Relaxed structures from a DFT study of Sb on Y's site in Y2O3 (Ia-3)

They can include metastable forms and reference structures, such as a clean host or a free molecule. Learned potentials proposed many of the starting structures, and made any amorphous part.

A periodic cell (O96SbY63, charge +2), relaxed in HSE06:
160
Lattice="0 -10.5872 -10.5872 10.5872 0 10.5872 -10.5872 -10.5872 0" pbc="T T T"
O -1.612 -11.861 -9.434
O -4.154 -14.27 -9.331
O -6.576 -17.024 -8.994
Y -7.941 -18.527 -7.941
Y -4.95 -15.883 -7.933
Y -2.648 -13.234 -7.941
Y -0.345 -10.585 -7.948
O -6.564 -14.711 -6.905
O -4.016 -11.739 -6.901
O 1.281 -9.444 -6.887
O -6.454 -19.572 -6.554
O -4.131 -17.48 -6.559
O -1.14 -12.197 -6.551
O -1.599 -9.32 -6.459
O -8.984 -17.158 -6.448
O -3.683 -14.606 -6.448
Y -5.29 -13.231 -5.64
Y -0.002 -7.952 -5.638
Y -2.635 -16.225 -5.295
Y -7.94 -15.532 -5.29
Y -2.644 -10.924 -5.299
Y 2.695 -10.231 -5.301
Y -5.286 -18.51 -4.946
Y -0.016 -13.216 -4.934
O -3.692 -19.914 -4.134
O -6.907 -17.155 -4.128
O -1.528 -14.608 -4.141
O -3.687 -9.309 -4.142
O -1.144 -17.474 -4.012
O -6.45 -14.274 -4.026
O -4.111 -12.188 -4.027
O 1.818 -11.961 -3.979
O 1.152 -9.06 -4.021
O -1.155 -6.905 -4.02
O -4.017 -17.034 -3.689
O -9.32 -14.725 -3.688
O -1.211 -11.741 -3.696
O 4.031 -9.418 -3.683
O 1.373 -14.566 -3.476
Y -4.948 -10.583 -2.65
Y 5.649 -10.58 -2.696
Y -2.648 -18.527 -2.647
Y -5.643 -15.877 -2.646
Y -0.356 -15.887 -2.598
Y -7.941 -13.234 -2.647
Y -2.653 -13.229 -2.641
Sb 2.646 -13.234 -2.647
Y 0.36 -10.572 -2.629
Y -2.647 -7.94 -2.647
Y 2.652 -7.935 -2.642
Y -0.347 -5.298 -2.644
O 3.919 -11.902 -1.818
O -1.278 -20.02 -1.605
O 1.261 -17.05 -1.611
O -4.02 -14.715 -1.613
O -6.562 -11.743 -1.606
O -1.257 -9.447 -1.61
O 1.266 -6.476 -1.601
O 1.314 -12.406 -1.374
O 3.475 -14.507 -1.315
O -1.17 -14.27 -1.262
O -9.432 -12.193 -1.268
O -4.141 -8.975 -1.274
O 6.436 -8.994 -1.282
O 4.124 -6.904 -1.27
O -1.184 -3.692 -1.267
O -1.603 -17.141 -1.16
O -6.9 -14.613 -1.156
O -3.684 -11.857 -1.17
O 6.82 -11.86 -1.153
O 1.597 -9.377 -1.154
O -1.608 -6.572 -1.152
Y 5.308 -13.252 -0.36
Y -0.009 -18.545 -0.348
Y -5.298 -13.233 -0.349
Y -0.006 -7.944 -0.337
Y 2.597 -16.236 0.007
Y -2.665 -15.533 0.008
Y -7.942 -10.936 -0.004
Y 2.664 -10.947 0.015
Y -2.655 -10.243 0.002
Y 7.927 -10.243 0.001
Y 2.643 -5.639 0.004
Y -2.651 -4.957 0.005
Y -5.293 -7.928 0.344
Y 5.295 -7.933 0.344
Y -0.005 -2.65 0.346
Y -0.007 -13.283 0.356
O -1.594 -11.869 1.143
O 3.683 -9.33 1.14
O 1.61 -14.619 1.169
O 4.139 -12.184 1.21
O -6.899 -9.31 1.154
O -3.696 -6.561 1.165
O 6.892 -6.558 1.164
O 1.601 -4.027 1.183
O 1.159 -17.483 1.26
O -4.141 -14.276 1.277
O -6.46 -12.2 1.274
O -1.166 -8.988 1.267
O 9.423 -8.987 1.265
O 1.151 -6.901 1.278
O 1.272 -11.739 1.527
O -1.261 -14.721 1.603
O -4.029 -9.423 1.599
O 6.56 -9.421 1.598
O 4.019 -6.447 1.611
O -1.279 -4.142 1.607
O 1.269 -1.169 1.611
Y -2.647 -13.234 2.647
Y -5.642 -10.579 2.629
Y -0.345 -10.586 2.635
Y 4.956 -10.582 2.643
Y -2.649 -7.941 2.648
Y 2.646 -7.94 2.647
Y 7.941 -7.939 2.645
Y 0.336 -5.299 2.65
Y 2.641 -2.64 2.642
Y 0.347 -15.889 2.664
Y 2.651 -13.24 2.652
Y 5.637 -5.294 2.659
O -4.034 -11.746 3.691
O 1.273 -9.433 3.682
O -1.268 -6.459 3.695
O 9.321 -6.457 3.694
O 4.02 -4.141 3.766
O 1.165 -14.268 4.019
O -1.154 -12.191 4.016
O 4.141 -8.98 4.015
O 6.458 -6.892 4.026
O 3.692 -11.854 4.111
O -1.6 -9.322 4.13
O 1.153 -3.696 4.083
O 3.682 -1.261 4.124
O 1.609 -6.55 4.153
O 6.886 -4.011 4.15
Y -0.003 -7.948 4.949
Y 5.3 -2.598 4.938
Y -2.63 -10.935 5.285
Y 2.649 -10.241 5.289
Y 7.947 -5.637 5.291
Y 2.628 -4.933 5.278
Y 0.003 -13.235 5.642
Y 5.298 -7.937 5.63
O 1.605 -11.855 6.449
O 3.696 -6.504 6.447
O 8.976 -4.024 6.463
O 1.169 -8.976 6.563
O 6.462 -1.61 6.555
O 3.978 -3.475 6.667
O -1.275 -11.752 6.906
O 4.026 -9.404 6.895
O 6.55 -6.433 6.903
Y 0.348 -10.591 7.939
Y 2.64 -7.945 7.935
Y 4.933 -5.309 7.922
Y 7.945 -2.651 7.934
O 6.503 -4.14 8.99
O 4.141 -6.821 9.314
O 1.612 -9.312 9.422

A periodic cell (O96SbY63), relaxed in HSE06:
160
Lattice="0 -10.5872 -10.5872 10.5872 0 10.5872 -10.5872 -10.5872 0" pbc="T T T"
O -1.577 -11.849 -9.417
O -4.15 -14.269 -9.314
O -6.567 -17.025 -8.975
Y -7.939 -18.517 -7.938
Y -4.952 -15.875 -7.936
Y -2.658 -13.233 -7.942
Y -0.335 -10.603 -7.922
O -6.569 -14.718 -6.894
O -4.028 -11.741 -6.895
O 1.271 -9.429 -6.908
O -6.464 -19.598 -6.555
O -4.141 -17.491 -6.566
O -1.159 -12.202 -6.565
O -1.587 -9.337 -6.462
O -8.986 -17.147 -6.446
O -3.696 -14.608 -6.448
Y -5.3 -13.232 -5.637
Y 0.004 -7.941 -5.643
Y -2.649 -16.229 -5.299
Y -7.944 -15.533 -5.289
Y -2.647 -10.938 -5.297
Y 2.629 -10.252 -5.309
Y -5.294 -18.538 -4.95
Y 0.015 -13.217 -4.958
O -1.587 -14.609 -4.16
O -3.69 -19.911 -4.133
O -6.896 -17.159 -4.143
O 1.614 -11.859 -4.135
O -3.681 -9.316 -4.142
O -1.161 -17.485 -4.029
O -6.456 -14.278 -4.021
O -4.125 -12.195 -4.032
O 1.169 -9.001 -4.042
O -1.152 -6.907 -4.021
O -4.023 -17.047 -3.695
O -9.323 -14.724 -3.684
O 1.262 -14.711 -3.717
O -1.251 -11.757 -3.707
O 4.021 -9.454 -3.706
Y -5.636 -15.887 -2.652
Y -0.343 -15.881 -2.657
Y -2.636 -13.242 -2.661
Y -4.941 -10.589 -2.658
Y 2.654 -7.955 -2.658
Y -2.645 -18.53 -2.649
Y -7.944 -13.242 -2.639
Y 2.645 -13.236 -2.635
Y 0.35 -10.592 -2.647
Y 5.641 -10.594 -2.644
Y -2.648 -7.94 -2.645
Y -0.346 -5.299 -2.639
O -6.568 -11.747 -1.652
O -1.264 -20.014 -1.603
O 1.273 -17.034 -1.609
O -4.005 -14.734 -1.624
O 4.02 -11.742 -1.597
O -1.272 -9.437 -1.612
O 1.272 -6.48 -1.625
O -1.15 -14.279 -1.277
O 1.153 -12.19 -1.266
O -4.14 -8.981 -1.272
O 6.459 -8.99 -1.271
O 4.146 -6.919 -1.288
O -1.178 -3.691 -1.273
O -1.598 -17.153 -1.166
O -6.89 -14.617 -1.158
O -9.421 -12.175 -1.238
O -3.669 -11.86 -1.186
O 6.903 -11.861 -1.152
O 1.607 -9.326 -1.169
O -1.607 -6.567 -1.153
O 3.681 -14.608 -1.144
Y -5.273 -13.231 -0.364
Y 0.001 -7.953 -0.353
Y 0.006 -18.526 -0.347
Y 5.287 -13.23 -0.342
Y 2.642 -16.223 0.007
Y -2.642 -15.539 -0.006
Y -7.89 -10.931 -0.009
Y 2.645 -10.932 0.006
Y -2.654 -10.242 -0.005
Y 7.95 -10.244 0
Y 2.643 -5.658 -0.02
Y -2.66 -4.949 0.004
Y -0.004 -13.231 0.349
Y -5.298 -7.927 0.345
Y 5.299 -7.946 0.343
Y -0.022 -2.675 0.323
O 1.414 -4.151 0.994
O -6.286 -12.002 1.144
O 6.918 -6.582 1.148
O 1.6 -14.605 1.164
O -1.61 -11.852 1.158
O -6.92 -9.27 1.155
O 3.691 -9.315 1.162
O -3.696 -6.556 1.161
O 1.155 -17.478 1.273
O -4.136 -14.285 1.265
O 4.13 -12.188 1.276
O -1.166 -8.986 1.264
O 9.453 -9 1.272
O 1.159 -6.947 1.275
O -1.273 -14.719 1.603
O 1.265 -11.742 1.609
O -4.02 -9.409 1.604
O 6.571 -9.438 1.603
O 4.029 -6.452 1.597
O -1.318 -4.14 1.627
O 1.374 -1.273 1.719
Y 0.344 -15.875 2.65
Y -2.654 -13.231 2.64
Y -5.616 -10.566 2.62
Y -0.35 -10.582 2.648
Y 7.954 -7.952 2.64
Y -2.644 -7.933 2.642
Y 0.343 -5.304 2.596
Sb 2.683 -2.684 2.612
Y 2.642 -13.23 2.652
Y 4.945 -10.584 2.651
Y 2.654 -7.933 2.651
Y 5.658 -5.314 2.651
O -4.055 -11.755 3.707
O 1.27 -9.421 3.695
O 9.325 -6.463 3.687
O -1.271 -6.447 3.68
O 4.149 -4.298 3.878
O 1.272 -3.575 3.919
O 1.154 -14.273 4.029
O -1.167 -12.187 4.024
O 4.136 -8.979 4.029
O 6.479 -6.919 4.022
O 3.575 -1.376 4.021
O 3.685 -11.853 4.139
O -1.611 -9.314 4.135
O 1.587 -6.532 4.127
O 6.946 -4.019 4.135
Y -0.001 -7.935 4.943
Y 5.304 -2.698 4.951
Y -2.653 -10.939 5.295
Y 2.646 -10.238 5.3
Y 7.952 -5.647 5.293
Y 2.674 -4.971 5.316
Y -0.006 -13.233 5.644
Y 5.299 -7.934 5.64
O 1.599 -11.858 6.461
O 3.69 -6.568 6.472
O 8.985 -4.03 6.46
O 1.159 -8.977 6.567
O 4.139 -3.668 6.611
O 6.447 -1.614 6.565
O -1.274 -11.746 6.905
O 4.029 -9.422 6.896
O 6.566 -6.448 6.901
Y 0.352 -10.587 7.947
Y 2.652 -7.944 7.949
Y 7.932 -2.652 7.938
Y 4.949 -5.29 7.955
O 6.556 -4.134 8.99
O 4.133 -6.892 9.325
O 1.614 -9.317 9.434

A periodic cell (O96SbY63, charge -2), relaxed in HSE06:
160
Lattice="0 -10.5872 -10.5872 10.5872 0 10.5872 -10.5872 -10.5872 0" pbc="T T T"
O -1.638 -11.866 -9.432
O -4.148 -14.266 -9.311
O -6.561 -17.008 -8.992
Y -7.912 -18.594 -7.973
Y -4.949 -15.888 -7.93
Y -2.654 -13.237 -7.936
Y -0.375 -10.585 -7.941
O -6.566 -14.723 -6.894
O -4.03 -11.743 -6.907
O 1.232 -9.444 -6.923
O -1.169 -12.195 -6.56
O -4.107 -17.464 -6.544
O -9.023 -17.13 -6.467
O -1.626 -9.31 -6.451
O -6.688 -19.255 -6.365
O -3.69 -14.605 -6.44
Y 0.014 -7.942 -5.652
Y -5.301 -13.235 -5.643
Y -2.643 -16.22 -5.275
Y -7.947 -15.553 -5.297
Y -2.651 -10.934 -5.296
Y 2.695 -10.222 -5.347
Y -5.316 -18.507 -4.934
Y 0.011 -13.219 -4.939
O -3.676 -19.903 -4.121
O -6.906 -17.113 -4.082
O -1.58 -14.615 -4.142
O -4.135 -12.196 -4.053
O 1.56 -11.836 -4.086
O -3.688 -9.311 -4.14
O -1.15 -17.492 -4.015
O -6.454 -14.264 -4.031
O 1.154 -8.967 -4.022
O -1.162 -6.896 -4.027
O -4.008 -17.014 -3.664
O -9.322 -14.725 -3.695
O 1.28 -14.714 -3.673
O -1.28 -11.736 -3.699
O 4.035 -9.43 -3.64
Y -2.642 -13.243 -2.668
Y 2.65 -13.21 -2.665
Y -4.935 -10.592 -2.653
Y 0.345 -10.578 -2.652
Y -2.651 -18.524 -2.644
Y -5.646 -15.862 -2.626
Y -0.334 -15.883 -2.647
Y -7.926 -13.237 -2.633
Y 5.643 -10.583 -2.647
Y -2.644 -7.948 -2.64
Y 2.646 -7.939 -2.647
Y -0.348 -5.296 -2.649
O -1.288 -20.029 -1.614
O 1.276 -17.051 -1.616
O -4.006 -14.716 -1.606
O -6.548 -11.73 -1.631
O 4.031 -11.745 -1.597
O -1.281 -9.426 -1.599
O 1.262 -6.445 -1.594
O -1.142 -14.284 -1.28
O -9.443 -12.207 -1.277
O 1.171 -12.188 -1.261
O -3.623 -11.846 -1.268
O -4.141 -8.982 -1.267
O 6.45 -8.981 -1.264
O 4.133 -6.9 -1.255
O -1.163 -3.691 -1.272
O -1.594 -17.159 -1.163
O -6.902 -14.624 -1.185
O 3.681 -14.602 -1.154
O 6.899 -11.863 -1.155
O 1.602 -9.316 -1.15
O -1.613 -6.56 -1.157
Y 0.003 -18.538 -0.351
Y -5.243 -13.176 -0.31
Y 5.287 -13.236 -0.347
Y -0.009 -7.949 -0.344
Y 2.641 -16.229 0.003
Y -2.642 -15.547 -0.008
Y -7.947 -10.962 0.024
Y 2.648 -10.935 -0.002
Y -2.689 -10.284 0.027
Y 7.932 -10.242 -0.002
Y 2.645 -5.614 0.007
Y -2.652 -4.937 0.004
Y 0.016 -13.239 0.339
Y -5.311 -7.911 0.333
Y 5.286 -7.939 0.347
Y -0.003 -2.651 0.356
O -6.974 -9.202 0.923
O -6.755 -12.527 1.097
O -1.531 -11.851 1.138
O 6.901 -6.586 1.147
O 1.129 -17.462 1.249
O 1.616 -14.607 1.162
O 3.687 -9.322 1.161
O -3.672 -6.52 1.177
O 1.541 -4.052 1.171
O -4.126 -14.35 1.252
O 4.139 -12.192 1.271
O -1.143 -8.98 1.282
O 9.413 -8.982 1.261
O 1.158 -6.916 1.275
O -1.269 -14.715 1.586
O 1.294 -11.743 1.613
O 6.556 -9.436 1.607
O -3.95 -9.272 1.625
O 4.019 -6.461 1.603
O -1.291 -4.141 1.614
O 1.203 -1.151 1.619
Sb -5.119 -10.925 2.188
Y 0.343 -15.887 2.642
Y -2.684 -13.201 2.573
Y 2.648 -13.239 2.648
Y -0.333 -10.586 2.646
Y 4.943 -10.588 2.646
Y 2.646 -7.939 2.643
Y 7.933 -7.939 2.645
Y 0.346 -5.295 2.649
Y 5.633 -5.291 2.646
Y -2.606 -7.882 2.665
Y 2.603 -2.616 2.71
O 1.28 -9.431 3.693
O -1.25 -6.433 3.723
O 9.301 -6.45 3.678
O 4.013 -4.181 3.699
O -3.967 -11.769 3.763
O 1.162 -14.266 4.02
O -1.151 -12.182 4.015
O 4.14 -8.984 4.023
O 6.446 -6.905 4.023
O 3.687 -11.855 4.133
O -1.589 -9.306 4.146
O 1.617 -6.578 4.139
O 6.896 -4.026 4.11
O 1.108 -3.739 4.052
O 3.524 -1.473 4.381
Y 0.014 -7.94 4.958
Y 5.253 -2.649 4.973
Y -2.628 -10.921 5.317
Y 2.65 -10.242 5.297
Y 7.935 -5.632 5.279
Y 2.643 -4.952 5.298
Y -0.001 -13.236 5.63
Y 5.291 -7.936 5.643
O 1.603 -11.858 6.445
O 3.681 -6.575 6.456
O 8.978 -4.024 6.45
O 1.167 -8.986 6.56
O 4.143 -3.715 6.586
O 6.454 -1.608 6.579
O -1.27 -11.757 6.902
O 4.028 -9.428 6.889
O 6.562 -6.449 6.896
Y 0.348 -10.596 7.943
Y 4.944 -5.294 7.942
Y 7.937 -2.65 7.94
Y 2.655 -7.963 7.961
O 6.559 -4.134 8.985
O 4.137 -6.874 9.303
O 1.556 -9.337 9.393

A periodic cell (O96SbY63, charge +2), relaxed in DD-r2SCAN (26.7% exact exchange):
160
Lattice="0 -10.5661 -10.5661 10.5661 0 10.5661 -10.5661 -10.5661 0" pbc="T T T"
O -1.61 -11.838 -9.414
O -4.148 -14.242 -9.311
O -6.563 -16.989 -8.976
Y -7.926 -18.491 -7.924
Y -4.943 -15.852 -7.916
Y -2.642 -13.208 -7.924
Y -0.342 -10.564 -7.932
O -6.551 -14.681 -6.891
O -4.008 -11.715 -6.887
O 1.279 -9.426 -6.872
O -6.442 -19.534 -6.539
O -4.123 -17.446 -6.544
O -1.137 -12.173 -6.536
O -8.965 -17.124 -6.434
O -3.675 -14.578 -6.433
O -1.596 -9.302 -6.446
Y -5.28 -13.204 -5.626
Y -0.002 -7.937 -5.624
Y -2.63 -16.191 -5.283
Y -7.925 -15.503 -5.28
Y -2.639 -10.9 -5.288
Y 2.687 -10.216 -5.287
Y -5.276 -18.475 -4.937
Y -0.012 -13.188 -4.924
O -3.686 -19.876 -4.125
O -6.894 -17.122 -4.12
O -1.523 -14.579 -4.133
O -3.679 -9.29 -4.133
O -1.141 -17.439 -4.003
O -6.437 -14.246 -4.017
O -4.103 -12.164 -4.019
O 1.821 -11.941 -3.962
O 1.148 -9.044 -4.012
O -1.152 -6.892 -4.011
O -4.009 -17.001 -3.681
O -9.302 -14.696 -3.679
O -1.208 -11.718 -3.687
O 4.021 -9.401 -3.673
O 1.374 -14.529 -3.46
Y 5.633 -10.562 -2.687
Y -2.642 -18.491 -2.641
Y -0.351 -15.854 -2.594
Y -5.631 -15.847 -2.64
Y -7.926 -13.208 -2.641
Y -2.647 -13.204 -2.637
Sb 2.641 -13.208 -2.641
Y -4.94 -10.563 -2.645
Y 0.358 -10.556 -2.621
Y -2.642 -7.925 -2.641
Y 2.644 -7.92 -2.637
Y -0.345 -5.287 -2.637
O 3.908 -11.886 -1.821
O -1.276 -19.981 -1.601
O 1.26 -17.015 -1.609
O -4.012 -14.687 -1.61
O -6.549 -11.72 -1.603
O -1.255 -9.43 -1.606
O 1.262 -6.464 -1.597
O 1.319 -12.389 -1.374
O 3.46 -14.475 -1.319
O -1.166 -14.24 -1.261
O -9.414 -12.17 -1.264
O -4.133 -8.958 -1.271
O 6.422 -8.977 -1.279
O 4.114 -6.892 -1.267
O -1.182 -3.685 -1.262
O -1.599 -17.106 -1.157
O -6.887 -14.584 -1.152
O -3.676 -11.834 -1.167
O 1.594 -9.36 -1.151
O 6.804 -11.837 -1.148
O -1.606 -6.559 -1.148
Y 5.293 -13.228 -0.358
Y -0.009 -18.507 -0.345
Y -5.287 -13.207 -0.346
Y -0.007 -7.929 -0.333
Y 2.594 -16.2 0.005
Y -2.658 -15.504 0.008
Y -7.926 -10.913 -0.002
Y 2.661 -10.925 0.011
Y -2.651 -10.225 0.003
Y 7.911 -10.225 0.001
Y 2.637 -5.627 0.004
Y -2.646 -4.949 0.006
Y -5.283 -7.912 0.342
Y 5.284 -7.917 0.342
Y -0.005 -2.645 0.344
Y -0.005 -13.254 0.351
O -1.591 -11.846 1.141
O 3.675 -9.312 1.137
O 1.608 -14.588 1.166
O 4.13 -12.161 1.208
O -6.886 -9.292 1.152
O -3.689 -6.548 1.164
O 6.879 -6.545 1.162
O 1.597 -4.02 1.182
O 1.157 -17.448 1.257
O -4.132 -14.248 1.276
O -6.447 -12.176 1.273
O -1.165 -8.971 1.266
O 9.404 -8.97 1.262
O 1.148 -6.888 1.276
O 1.27 -11.715 1.523
O -1.258 -14.692 1.599
O -4.022 -9.405 1.597
O 6.547 -9.403 1.596
O 4.01 -6.434 1.609
O -1.277 -4.134 1.606
O 1.266 -1.168 1.609
Y -2.642 -13.208 2.642
Y 2.644 -13.212 2.647
Y -5.629 -10.559 2.626
Y -0.342 -10.566 2.63
Y 4.948 -10.561 2.638
Y -2.644 -7.926 2.644
Y 2.641 -7.925 2.642
Y 7.925 -7.923 2.641
Y 0.333 -5.289 2.646
Y 2.637 -2.638 2.638
Y 0.344 -15.857 2.658
Y 5.623 -5.284 2.655
O -4.027 -11.724 3.685
O 1.271 -9.415 3.675
O -1.266 -6.447 3.689
O 9.303 -6.445 3.687
O 4.012 -4.134 3.762
O 1.162 -14.239 4.011
O -1.152 -12.168 4.009
O 4.133 -8.962 4.008
O 6.446 -6.879 4.019
O 3.684 -11.829 4.103
O -1.598 -9.305 4.123
O 1.606 -6.537 4.147
O 6.872 -4.004 4.144
O 1.151 -3.688 4.077
O 3.673 -1.262 4.118
Y -0.003 -7.933 4.942
Y 5.286 -2.595 4.933
Y -2.626 -10.912 5.276
Y 2.644 -10.223 5.28
Y 7.932 -5.625 5.282
Y 2.62 -4.925 5.273
Y 0.002 -13.209 5.63
Y 5.288 -7.921 5.618
O 1.602 -11.831 6.437
O 3.687 -6.49 6.436
O 8.957 -4.016 6.452
O 6.448 -1.61 6.545
O 1.167 -8.958 6.551
O 3.962 -3.461 6.658
O -1.273 -11.729 6.894
O 4.019 -9.385 6.882
O 6.536 -6.42 6.891
Y 0.346 -10.569 7.924
Y 2.637 -7.929 7.922
Y 4.923 -5.294 7.905
Y 7.928 -2.646 7.921
O 6.489 -4.131 8.972
O 4.133 -6.805 9.296
O 1.609 -9.294 9.404

A periodic cell (O96SbY63), relaxed in DD-r2SCAN (26.7% exact exchange):
160
Lattice="0 -10.5661 -10.5661 10.5661 0 10.5661 -10.5661 -10.5661 0" pbc="T T T"
O -1.569 -11.823 -9.397
O -4.144 -14.239 -9.295
O -6.554 -16.989 -8.955
Y -7.923 -18.477 -7.921
Y -4.944 -15.842 -7.92
Y -2.656 -13.205 -7.927
Y -0.327 -10.586 -7.907
O -6.557 -14.688 -6.879
O -4.02 -11.716 -6.881
O 1.271 -9.412 -6.897
O -4.134 -17.456 -6.554
O -1.155 -12.181 -6.555
O -6.452 -19.564 -6.54
O -1.579 -9.322 -6.452
O -8.968 -17.112 -6.432
O -3.69 -14.578 -6.435
Y -5.29 -13.205 -5.623
Y 0.005 -7.927 -5.631
Y -2.645 -16.194 -5.289
Y -7.929 -15.503 -5.278
Y -2.64 -10.914 -5.288
Y 2.624 -10.24 -5.303
Y 0.02 -13.19 -4.956
Y -5.283 -18.502 -4.942
O -1.581 -14.579 -4.156
O -3.683 -19.871 -4.124
O -6.883 -17.125 -4.136
O 1.614 -11.838 -4.129
O -3.672 -9.297 -4.135
O -1.16 -17.45 -4.022
O -6.444 -14.249 -4.012
O -4.115 -12.171 -4.025
O 1.169 -8.988 -4.039
O -1.148 -6.895 -4.013
O -4.015 -17.013 -3.689
O -9.305 -14.694 -3.676
O 1.257 -14.681 -3.714
O -1.244 -11.736 -3.704
O 4.013 -9.44 -3.702
Y -0.341 -15.849 -2.653
Y -2.629 -13.216 -2.658
Y -4.932 -10.568 -2.654
Y 2.649 -7.941 -2.654
Y -2.64 -18.493 -2.643
Y -5.623 -15.856 -2.647
Y -7.931 -13.216 -2.632
Y 2.638 -13.21 -2.628
Y 0.348 -10.571 -2.643
Y 5.627 -10.573 -2.638
Y -2.643 -7.924 -2.641
Y -0.344 -5.289 -2.633
O -6.557 -11.723 -1.654
O -1.262 -19.973 -1.6
O 1.27 -16.998 -1.607
O -3.996 -14.705 -1.624
O 4.011 -11.718 -1.593
O -1.27 -9.419 -1.611
O 1.269 -6.471 -1.624
O -1.147 -14.25 -1.276
O 1.149 -12.165 -1.263
O -4.133 -8.963 -1.27
O 6.447 -8.972 -1.268
O 4.139 -6.907 -1.287
O -1.18 -3.683 -1.272
O -1.594 -17.117 -1.164
O -6.876 -14.588 -1.156
O -9.402 -12.148 -1.23
O -3.659 -11.836 -1.187
O 1.604 -9.309 -1.168
O 3.672 -14.579 -1.139
O 6.89 -11.837 -1.149
O -1.604 -6.554 -1.15
Y -5.262 -13.204 -0.362
Y 0.002 -7.938 -0.351
Y 0.006 -18.488 -0.344
Y 5.275 -13.203 -0.339
Y 2.636 -16.188 0.008
Y -2.636 -15.509 -0.006
Y -7.869 -10.907 -0.01
Y 2.638 -10.907 0.007
Y -2.651 -10.223 -0.006
Y 7.936 -10.226 0
Y 2.637 -5.645 -0.021
Y -2.657 -4.941 0.004
Y -0.005 -13.204 0.347
Y -5.288 -7.91 0.343
Y 5.289 -7.93 0.34
Y -0.026 -2.672 0.318
O 1.387 -4.157 0.972
O -6.255 -11.953 1.126
O 6.907 -6.571 1.144
O 1.596 -14.575 1.162
O -1.608 -11.827 1.155
O 3.682 -9.296 1.161
O -6.91 -9.246 1.153
O -3.69 -6.542 1.159
O 1.152 -17.443 1.272
O -4.127 -14.256 1.261
O 4.121 -12.163 1.274
O -1.164 -8.967 1.261
O 9.439 -8.985 1.27
O 1.157 -6.938 1.274
O -1.271 -14.688 1.601
O 1.261 -11.718 1.606
O -4.011 -9.387 1.6
O 6.559 -9.42 1.6
O 4.022 -6.439 1.593
O -1.321 -4.131 1.627
O 1.392 -1.297 1.735
Y 0.34 -15.842 2.645
Y -2.651 -13.202 2.634
Y 2.636 -13.203 2.647
Y -0.348 -10.559 2.643
Y 4.936 -10.561 2.646
Y -5.601 -10.541 2.612
Y -2.638 -7.915 2.636
Y 2.649 -7.916 2.647
Y 7.941 -7.938 2.634
Y 0.34 -5.294 2.586
Y 5.645 -5.304 2.646
Sb 2.686 -2.687 2.597
O -4.052 -11.731 3.702
O 1.267 -9.401 3.688
O 9.308 -6.452 3.679
O -1.268 -6.432 3.672
O 4.156 -4.311 3.896
O 1.297 -3.549 3.89
O 1.151 -14.243 4.022
O -1.166 -12.161 4.016
O 4.128 -8.959 4.022
O 6.47 -6.907 4.013
O 3.548 -1.393 3.986
O 3.677 -11.828 4.132
O -1.609 -9.294 4.127
O 1.581 -6.514 4.119
O 6.937 -4.01 4.126
Y -0.002 -7.917 4.935
Y 5.293 -2.697 4.943
Y -2.649 -10.915 5.285
Y 2.64 -10.218 5.291
Y 7.938 -5.635 5.281
Y 2.671 -4.966 5.308
Y -0.008 -13.206 5.631
Y 5.289 -7.916 5.627
O 1.595 -11.834 6.449
O 8.967 -4.023 6.447
O 3.683 -6.555 6.462
O 1.156 -8.957 6.555
O 4.131 -3.656 6.604
O 6.432 -1.611 6.551
O -1.272 -11.722 6.892
O 4.022 -9.402 6.882
O 6.553 -6.433 6.887
Y 0.348 -10.564 7.932
Y 2.647 -7.929 7.935
Y 4.94 -5.279 7.94
Y 7.915 -2.647 7.921
O 6.541 -4.125 8.973
O 4.124 -6.877 9.308
O 1.611 -9.298 9.417
